the trigonal SnGe4Si (11-20) surface [P3m1] (8.2-Å-thick slab passivated with hydrogen) was studied in PW91, where its electron affinity χ equals 3.58 eV.
the M'-YTaO4 (010) surface (slab thickness = 16.3 Å) was studied in PBEsol, where its surface formation energy equals 0.75 J m-2.
Within WC, Ta on the W site (Ta_W) in rhombohedral Li2TiWO6 [R3] (on 1 of 4 sublattice sites) (remark: doubtful: it includes the strain energy of another functional's geometry) is found to have a substitution energy E_sub of -0.11 eV.
the W (311) surface (slab thickness = 6.7 Å) was studied in PBE, where its avg. NN distance rNN equals 2.578 Å, its extent of the slab's atomic coordinates along the surface normal equals 5.848 Å and its shortest interatomic distance equals 2.489 Å.